Simulation summary

Task: estimate the the RPA on formation and cohesion (on r²SCAN's orbitals) result for the niobium gallium germanide NbGaGe (space group Fdd2, #43).
Answer: E_f (RPA) -0.37 eV atom⁻¹ and RPA cohesive energy 4.88 eV atom⁻¹

Q: What does r²SCAN+rVV10 give for RbBaAg2Te4 (space group I4mm)?
A: The magnetic moment is 0.00 μB/atom.

Task: estimate the DFT (r2SCAN) result for the yttrium carbide Y3C2 (space group P-3m1, #164).
Answer: enthalpy of formation -0.42 eV atom⁻¹

Q: What does DFT (r2SCAN) give for the (131) face of cerium osmium silicide Ce3OsSi (space group Fmmm, #69)?
A: The surface energy γ is 1.03 J m⁻².

Q: What does r²SCAN+rVV10 give for ZnVAs2S6 (space group C2, #5)?
A: The magnetic moment is 0.00 μB/atom.

Task: estimate the HSE06+D3 result for KC6O3NH4 (space group P2_1/c, #14).
Answer: V/N 11.1 Å³ per atom

Q: What does rev-vdW-DF2 give for the tantalum selenide TaSe5 (space group Cmcm, #63)?
A: The V/N is 24.7 Å³ per atom.

Q: What does DFT (r2SCAN) give for half-Heusler ScNiBi (space group F-43m)?
A: The V/N is 20.0 Å³ per atom.